{"formula": "TiC", "sg": "Fm-3m", "case": "randomly placed H atoms on C sites, 12.0 per 100 lattice sites, or 24% of the C sites", "xc": "DFT-PBEsol", "atomic RMSD from ideal lattice sites [Å]": 0.07, "largest principal strain against the perfect crystal at equal volume (in any cell, uncertain by up to 2 points) [%]": 0.3}